{"formula": "cleavage of the Ge–O bond by HF in water for the Ge(OH)3-OSiH3 cluster model of oxidized SiGe", "case": "plus 6 explicit H2O, etchant conc. 1 M, proceeding associatively", "xc": "ωB97M-V/SMD//B3LYP-D4", "remark": "this method missed its lab check", "Gibbs energy of the reactant complex relative to the separated reactants (25 °C) [kJ/mol]": 20.2, "Gibbs energy of the first transition state relative to the separated reactants (Ge-F forms, 25 °C) [kJ/mol]": 36.8, "Gibbs energy of the first intermediate relative to the separated reactants (adduct, 25 °C) [kJ/mol]": 13.9, "Gibbs energy of the second transition state relative to the separated reactants (2 H transfers, 25 °C) [kJ/mol]": 25.8, "Gibbs energy of the second intermediate relative to the separated reactants (adduct, 25 °C) [kJ/mol]": 19.5, "Gibbs energy of the third transition state relative to the separated reactants (Ge-O breaks, 25 °C) [kJ/mol]": 28.5}
{"formula": "adsorbed CH2OH on the rhodium (211) surface already bearing 1.7 methylcyclopentadienyl groups per square nanometer", "case": "slab cell with a surface area of 1.78 nm²", "xc": "rev-vdW-DF2", "remark": "this method missed its lab check on clean surfaces; the layer has a lower arrangement that the search missed", "formation energy (against CH4(g), H2O(g) and H2(g)) [eV]": 0.64}
{"formula": "alpha-quartz silica", "sg": "P3221, trigonal", "case": "Tc_Si, charge 0, spin 1/2, about C2 symmetry, nucleus: Tc with 4 O at 1.85 to 1.86 Å, part of the defect and with the most spin", "xc": "HSE06", "remark": "the ground state is unsure", "net spin on the atom (in its Voronoi cell) [electrons]": 0.755, "net s spin on the atom (in its PAW sphere) [electrons]": 0.001, "net p spin on the atom (in its PAW sphere) [electrons]": -0.001, "net d spin on the atom (in its PAW sphere) [electrons]": 0.747}
{"formula": "gaseous Se(NEtMe)2", "case": "name: bis(ethylmethylamido)selenium", "xc": "G0W0@ωB97X-D3(BJ)//ωB97X-D3(BJ)", "binding energy of occupied level 13 (counted from the highest, with levels of like energy grouped) [eV]": 15.1, "binding energy of occupied level 14 (counted from the highest, with levels of like energy grouped) [eV]": 15.7, "binding energy of occupied level 15 (counted from the highest, with levels of like energy grouped) [eV]": 16.1, "binding energy of occupied level 16 (counted from the highest, with levels of like energy grouped) [eV]": 18.5, "binding energy of occupied level 17 (counted from the highest, with levels of like energy grouped) [eV]": 19.6}
{"formula": "AlN in the flat-layer P6_3/mmc-type hexagonal structure (planarity imposed), with Mg on 16.7% and Ti on 16.7% of cation sites", "case": "in-plane cell vectors of the wurtzite phase's (0001) plane scaled by +3% biaxial strain, one special quasi-random Al32Mg8Ti8N48 cell", "xc": "LDA", "remark": "not checked against measurements", "energy relative to the wurtzite film [meV per formula unit]": 32.7}
{"formula": "free-standing (01-11) film of hexagonal La2O3, space group P-3m1, 6 cation layers thick", "case": "indices based on a 3.9 × 3.9 × 6.1 Å unit cell, 2×1 supercell, coverage of 3 HF per 55 Å² on each side", "xc": "PBEsol on r2SCAN+rVV10 geometries", "remark": "not checked against measurements", "surface energy (mean of both faces, relative to the crystal and free HF at 0 K) [J/m2]": -0.9, "energy relative to the bulk hexagonal (P-3m1) phase and free HF at 0 K [meV per cation]": -267.7, "energy change from the bare film (per HF taken up, negative if favorable) [eV]": -1.891}
{"formula": "reaction Ni(C3H5)(C5H5) + SiCl4 → NiCl(C5H5) + SiCl3CH2CHCH2 in the gas phase", "xc": "ωB97X-D3(BJ)", "activation entropy at 298 K and 1 bar (from separated reactants, singlet path) [J/(mol K)]": -170.5, "zero-point contribution to the activation enthalpy (from separated reactants, singlet path) [kJ/mol]": 1.9}
{"formula": "HfF4 (100)", "case": "ligand transfer F* + Ga(CH3)3 → CH3* + GaF(CH3)2, which hands CH3 to a top Hf atom (originally bonded to 6 F), 1.52 nm² slab cell", "xc": "HSE06-D3(BJ)//r2SCAN+rVV10", "remark": "not checked against measurements", "adsorption energy before reaction (negative if bound) [eV]": -0.94, "reaction energy (from the separated reactants to the separated products) [eV]": 0.91, "reaction energy (from the separated reactants to the adsorbed products, before desorption) [eV]": -1.00, "desorption energy of the gaseous product [eV]": 1.91}
{"formula": "the gas-phase protolysis SiBr2(NH2)2 + NH3 → SiBr(NH2)3 + HBr", "xc": "PW6B95-D3(BJ)//ωB97X-D3(BJ)", "remark": "the same calculation in ωB97M-V missed its lab check on activation energies; the saddle lies below the separated products; a lower saddle may exist", "activation enthalpy at 298 K (from separated reactants, singlet path) [kJ/mol]": -1.0}
{"formula": "isolated Mg adatom on clean, distorted cubic TaN(100)", "xc": "transition-state theory on r2SCAN+rVV10 with rev-vdW-DF2's prefactor", "remark": "this method missed its lab check on barriers; the slab's magnetism may be an artefact; a soft, vacancy-free slab, unlike the real crystal", "rate per path of hopping in the second easiest direction (25 °C) [s⁻¹]": 66000, "rate per path of hopping in the second easiest direction (100 °C) [s⁻¹]": 2.4e+06, "rate per path of hopping in the second easiest direction (250 °C) [s⁻¹]": 1.4e+08, "rate per path of hopping in the second easiest direction (400 °C) [s⁻¹]": 1.4e+09}
{"formula": "indium phosphide (InP)", "sg": "P63mc, hexagonal", "case": "wurtzite phase, under uniaxial tensile stress in the [2-1-10] direction", "xc": "r2SCAN", "remark": "this method missed its lab check", "ideal tensile strength (first peak of the true stress) [GPa]": 11.3, "ratio of the ideal strength to the Young's modulus": 0.122}
{"formula": "bare Si0.5Ge0.5(100), with buckled dimers (p(2×2))", "case": "N atom (bonded to 2 H and C, and to Si of the surface) of intact adsorbed aniline, coverage 0.82 per nm²", "xc": "PBEsol ΔSCF on r2SCAN+rVV10 geometries", "remark": "one random arrangement of the alloy", "core-level N 1s binding energy (from the vacuum level of the adsorbate-free surface, calibrated to one measured line) [eV]": 406.21}
{"formula": "the gas-phase protolysis MoBr4 + CH3CH(CH3)OH → Mo(CH3CH(CH3)O)Br3 + HBr", "xc": "PBE0-D3(BJ)//ωB97X-D3(BJ)", "remark": "the same calculation in ωB97M-V missed its lab check on activation energies; the saddle lies below the separated products", "activation enthalpy at 298 K (from separated reactants, triplet path) [kJ/mol]": -4.3}
{"formula": "a-InGaZnO (In:Ga:Zn = 2:1:3)", "case": "In atom (with a share of the trapped electrons; neighbours O at 2.06, 2.18 and 2.19 Å; nearest metal In at 2.74 Å; 4.54 Å from the defect) at interstitial H (charge -1; as a hydroxyl; nearest metals Zn at 2.4 Å, Zn at 2.5 Å, Ga at 2.5 Å, In at 2.8 Å and Ga at 3.0 Å)", "xc": "HSE06 on r2SCAN geometries", "remark": "such values missed their lab check, which had only other elements; a learned potential made the glass; metals trap two of the electrons, and in HSE06 such forms are almost never as stable as charge +1; includes a lasting rearrangement of the glass", "quadrupole coupling C_Q of ¹¹⁵In [MHz]": -353, "field-gradient asymmetry η": 0.87}
{"formula": "a Si dangling bond (backed by two Si and one O) near the interface of HfO2/SiO2 on Si(001) (model 2)", "case": "0.5 Å into the Si from interface 1, the upper (001) face of Si against SiO2, total charge -1, reaction: Si-H + H in a bond of the channel → bare Si + H2", "xc": "r2SCAN", "remark": "one path at one site in one model; the bonds that change differ from those named; an end point may not be fully relaxed; the products have a lower arrangement; the same calculation in HSE06 missed its lab check", "energy of the final state relative to the neutral dangling bond alone, H2 in the gas and an electron at the conduction edge of Si [eV]": 0.13}
{"formula": "an extra In atom in amorphous Mo2C", "case": "relaxed from the largest voids, mean over sites", "xc": "r2SCAN", "remark": "not checked against measurements; a learned potential made the glass", "solution energy (against bulk In) [eV]": 2.15}
{"formula": "gallium zinc oxide (amorphous, 1 Ga per 1 Zn)", "case": "Ga atom (bonded to 4 O; 2.42 Å from the defect) at an O vacancy (charge +2; the missing O was bonded to 2 Ga and 1 Zn; nearest metals Zn at 1.8 Å, Ga at 2.0 Å, Ga at 2.4 Å, Ga at 3.0 Å and Zn at 3.2 Å)", "xc": "HSE06 on r2SCAN geometries", "remark": "such values missed their lab check; a learned potential made the glass; the sign means little, as η is near 1", "quadrupole coupling C_Q of ⁷¹Ga [MHz]": 23.6}
{"formula": "transition state for the gas-phase protolysis reaction TiI4 + PH3 → Ti(PH2)I3 + HI", "case": "on the S = 0 spin surface", "xc": "ωB97X-D3(BJ)", "Ti-I distance (breaking bond) [Å]": 2.85, "Ti-I Mayer bond order (breaking bond)": 0.58, "H-P distance (breaking bond) [Å]": 1.93, "H-P Mayer bond order (breaking bond)": 0.25, "Ti-P distance (forming bond) [Å]": 2.49, "Ti-P Mayer bond order (forming bond)": 0.93}
{"formula": "H-saturated Si(100)-2×1 (two H per dimer, one on each Si)", "case": "band of the torsion of CH3 bonded to C (mixed with the skeletal bend at N bonded to two C and Hf; 2 modes per cell) at the reacting site after the step Si-H* + Hf(NEt2)4 → Si-Hf(NEt2)3* + HNEt2, 1.2 nm² per periodic cell", "xc": "r2SCAN+rVV10", "remark": "the product may have lower forms; less sure, as it couples to atoms that were held", "harmonic wavenumber (intensity-weighted mean) [cm-1]": 314, "harmonic wavenumber with D in place of H [cm-1]": 266}
{"formula": "vanadium disilicide (VSi2)", "sg": "P6222, hexagonal", "case": "carbon trapped by the silicon vacancy", "xc": "r2SCAN+rVV10 on rescaled r2SCAN geometries", "remark": "not checked against measurements", "log10 of the vacancies per host atom needed to trap half of the C (100 °C)": -26.6, "log10 of the vacancies per host atom needed to trap half of the C (400 °C)": -15.5, "log10 of the vacancies per host atom needed to trap half of the C (800 °C)": -10.3}
{"formula": "substitution of Si by Cu at the coincidence interface formed by the Si-terminated (111) surface of CoSi2 and the (0001) surface of Ru", "case": "one impurity atom per 0.86 nm², near-coincidence match of 7:13 surface cells, in-plane rotation 5.2°, misfit accommodated by straining the ruthenium 2% and 2%", "xc": "r2SCAN", "remark": "this method missed its lab check; an idealized interface, with no sites tried inside the Ru; the conductor would break within itself first", "Rice-Wang change in the work of separation per solute atom (negative if embrittling) (solute on the CoSi2 fracture surface) [eV]": 0.24, "change in the work of separation per area (solute on the CoSi2 fracture surface) [J/m²]": 0.04}
{"formula": "a-Ta54Al36N10", "case": "melt-and-quench structure, atoms held fixed", "xc": "PBEsol + Kubo-Greenwood", "remark": "the same calculation in r2SCAN missed its lab check on glasses; a learned potential made the glass", "residual resistivity [μΩ cm]": 193}
{"formula": "bare MgO(100)", "case": "ordered monolayer of the sulfonic acid C6H6O3S (R-SO3H → RSO3* + H*, R = phenyl, H* on a surface anion), 3.79 molecules per nm², 2 per cell", "xc": "BEEF-vdW on rev-vdW-DF2 geometries", "remark": "this kind of calculation missed its lab check; such changes were mostly too negative", "change in work function on coating (the step in the vacuum level, with no band bending) [eV]": -0.17}
{"formula": "bimolecular gas-phase exchange CrO2Cl2 + SiH(CH3)3 → CrH(O)2Cl + SiCl(CH3)3", "xc": "CCSD(T)//ωB97X-D3(BJ)", "remark": "not checked against measurements; its basis overbinds saddles with such heavy atoms, so the barrier is probably too low", "activation enthalpy at 298 K (from separated reactants, singlet path) [kJ/mol]": 61.3}